Within optB88-vdW//rev-vdW-DF2, the reaction Ru(CH2CHCHCH2)(PhEt)* → Ru(PhEt)* + CH2CHCHCH2* on Ru(10-11) (PhEt: ethylbenzene) (remark: this method puts whole depositions too far uphill) is found to have a surface reaction energy ΔE, each adsorbate in its own cell of -0.18 eV.

the step in which adsorbed CH3C(O)CHC(CH2)O and adsorbed O react to give adsorbed CH2C(O)CHC(CH2)O and adsorbed OH on Mo(321) was studied in r2SCAN+rVV10//rev-vdW-DF2 (remark: not checked against measurements), where its surface reaction energy ΔE, each adsorbate in its own cell equals 0.40 eV.